Crystal & Space group & Case & Method & Average DOS within approximately ±0.2 eV of the Fermi level [states/eV per atom] \\
\hline
MgSc₂N & #194 & +3% equibiaxial strain in (0001) & LDA (VWN) & 1.036 \\
Cu2SnTe3 & Imm2 & - & PBEsol+D3 & 0.143 \\